First-principles data

Calculations on YZr2Te3 (P-6m2) with r2SCAN+rVV10 (remark: the magnetic order is undecided) yield a magnetic moment of 0.15 μB per atom.

Calculations on GaHfO3 (P2_1/c) (spin-restricted) with r2SCAN meta-GGA yield a volume of 12.3 Å³ per atom.

Calculations on Be2SiON2 (C2) with r2SCAN meta-GGA yield a formation energy of -1.90 eV per atom.

With PBEsol+DMFT at 600 K with a fixed double counting, paramagnetic, we obtain for Nb2V4InSn (P4/mmm) (double counting: fixed, bands: pbesol, kelvin: 600) a paramagnet's gap by DMFT of 0.0 eV, a mass enhancement by DMFT of 1.58, an electronic heat capacity coefficient γ by DMFT, per formula unit of 43.2 mJ/(mol K²), a paramagnet's largest lasting local moment along one axis by DMFT of 0.65 μB and a largest instantaneous local moment along one axis by DMFT of 2.04 μB.

With r2SCAN meta-GGA, we obtain for La3Ag3Al2 (Pmm2) a magnetic moment of 0.00 μB per atom.

With the RPA on formation and cohesion (on r2SCAN's orbitals), we obtain for C2N2Se2 (P212121) a cohesive energy by the RPA of 4.19 eV per atom and a formation energy by the RPA of 0.56 eV per atom.

Calculations on RuNb2O7 (P1) with r2SCAN+rVV10 yield a density of 5.76 g/cm³, an energy above competing phases of 73 meV/atom and a cohesive energy of 6.37 eV/atom.

With r2SCAN+rVV10, we obtain for LaAg3SnO5 (P2_1) a formation energy of -1.56 eV per atom.

With r2SCAN meta-GGA, we obtain for Li3CuBeS3 (Cm) a calculated band gap of 2.60 eV.

Calculations on Y2Fe4SnGe3 (Amm2) with r2SCAN meta-GGA yield a largest atomic moment of 2.77 μB, a magnetisation of 0.69 T, a size of the spin polarisation at Fermi level of 34 % and a lead of parallel spins over the best other order of 15 meV per magnetic atom.

With r2SCAN+rVV10, we obtain for FeSnSe3 (P2_1/m) a volume of 24.3 Å³ per atom.

Calculations on BaLaCoRuO6 (R3) with r2SCAN+U yield a formation energy of -2.38 eV per atom.